Calculated properties

VMoP2 (space group Pmc21) (2 + 2 superlattice) was studied in PBEsol, where its E_form equals -0.86 eV per atom.

Within HSE06, rhombohedral HgZn₅S₄Te₂ (space group R3, #146) is found to have an E_form of -0.70 eV per atom.

Within optPBE-vdW, tetragonal Ba₂SrNBi (space group P4/mmm, #123) is found to have an E_form of -0.92 eV per atom.

Within PBEsol, wurtsalt ZnZrN₂ is found to have an E_form of -1.05 eV per atom.

SrAg2SiS4 (space group I222) was studied in r2SCAN, where its E_form equals -1.04 eV per atom.

Within MACE-MPA-0 (machine-learned potential), tetragonal Sb₃O₄Br (space group P4/mmm, #123) is found to have an E_form of -1.30 eV per atom.

rhombohedral VB₃ (space group R3̄m, #166) was studied in BLYP, where its E_form equals -0.38 eV per atom.

tetragonal BeAg₂SiS₄ (space group I4̄, #82) was studied in r2SCAN, where its E_form equals -0.68 eV per atom.